First-principles data

Q: What does DFT (PBEsol) give for InGa3Sb2 in P-3m1?
A: The density of states within about 0.4 eV of the Fermi energy is 0.361 states/eV per atom and the highest Gamma-point phonon wavenumber of the calculated cell is 127.8 cm-1.

Q: What does DFT (PBEsol) give for Pd2PtTe6 in R-3?
A: The density of states within about 0.4 eV of the Fermi energy is 0.467 states/eV per atom, the G_H is 33.27 GPa, the E_VRH is 86.04 GPa, the highest Gamma-point phonon wavenumber of the calculated cell is 183.1 cm-1, the ΔH_mix relative to PdTe2 (P-3m1) and PtTe2 (P-3m1) is 2.155 meV atom⁻¹ and the Poisson's ratio (Voigt–Reuss–Hill average) is 0.293.

Task: estimate the r2SCAN+SOC result for GaTa in P21/m, monoclinic.
Answer: density of states within about 0.4 eV of the Fermi energy 0.221 states/eV per atom

Q: What does HSE12s give for WTa5 in C2/m, monoclinic?
A: The density of states within about 0.4 eV of the Fermi energy is 0.933 states/eV per atom.